With SCAN, we obtain for In₄NPAs₂ (space group P-4m2) a mean atomic volume of 24 Å³/atom.